Q: What does OFR2 give for Al₂AsIn₂N₃ in Cm, No. 8?
A: The mean density of states in a window of roughly ±0.4 eV centred on EF is 0.141 states/eV per atom.

Q: What does rev-vdW-DF2 give for PtS in P42/mmc (-0.5% uniaxial strain along [100])?
A: The strain energy is 0.218 meV per atom and the σ_uniaxial (tensile > 0) is -0.734 GPa.

Task: estimate the AM05 result for Ta2Ir in I4/mmm (on the lattice of Zr2Ir).
Answer: calculated band gap Eg 0.00 eV

Task: estimate the optB86b-vdW result for PPdSc in P-62m, No. 189.
Answer: mean density of states in a window of roughly ±0.2 eV centred on EF 0.179 states/eV per atom